Calculated properties

C (Fd-3m), V_C–Mg_C complex, net magnetization 3 μB (q = -1), 2 μB (q = -2) / DD-r2SCAN (remark: the spin is unsure) / trap level Et − Ev (-/2-) 3.26 eV / trap depth Ec − Et (-/2-) 2.33 eV
added Ti atom in a-HfAl2O5, average of the lowest-energy sites of the cells / DD-PBE0 on r2SCAN geometries (remark: not checked against measurements; a learned potential made the glass) / trap level Et − Ev (4+/3+) 3.76 eV
β-Si3N4 (P63/m), C on Si's site next to a vacancy of N, on the N site with 3 Si neighbours at a mean 1.74 Å, net spin 1 μB at charge -2 and 0 μB at charge -3, in a metastable form at charge -3 / DD-r2SCAN (remark: the same atoms are lower as another defect) / trap level Et − Ev (2-/3-) 6.39 eV / trap depth Ec − Et (2-/3-) 0.56 eV
4H-SiC (P63mc), Sc_Si–Ga_Si complex, ground-state structure at each charge state q / HSEsol (remark: the spin is unsure; not checked against measurements) / trap level Et − Ev (0/-) 0.35 eV / pressure coefficient of the (0/-1) transition level relative to the valence band maximum 4 meV/GPa / pressure coefficient of the energy separation from the (0/-1) level up to the CBM -1 meV/GPa
interstitial O in amorphous In-Zn-O with an In/Zn atomic ratio of 2/1, at a site where it rests at charge 0 as a peroxide ion, with O bonded to In at 2.26 Å, In at 2.31 Å, In at 2.34 Å, and O bonded to In at 2.22 Å, In at 2.33 Å, Zn at 2.47 Å / r2SCAN meta-GGA (remark: a learned potential made the glass; not checked against measurements, and a related check on crystals missed; one site in one model; includes a lasting rearrangement of the glass) / trap level Et − Ev (0/2-) 0.41 eV
HfZrO4 (Cmmm), point defect Ba_Hf / r2SCAN with HSE06 band edges (remark: the carriers may be the host's own; a charge may not be stable; the host's gap may be too narrow; the carriers probably lie mostly on the host's atoms) / trap level Et − Ev (2+/+) 0.36 eV / trap depth Ec − Et (2+/+) 4.94 eV
InAl3P4 (P-43m), point defect Pd_i, chemically ordered alloy / r2SCAN with HSE06 band edges (remark: a lower state may be missing; less sure for a partly filled d or f shell; the host's gap may be too narrow) / trap level Et − Ev (+/0) 0.29 eV / trap depth Ec − Et (+/0) 2.11 eV
sphalerite-type CdTe, point defect P_i / G₀W₀@r2SCAN + r2SCAN+rVV10 relaxation energies (remark: a lower state may be missing; spin-orbit coupling matters here, and is left out; not converged with the cell's size; not checked against measurements) / trap level Et − Ev (+/0) 1.08 eV / trap level Et − Ev (0/-) 1.28 eV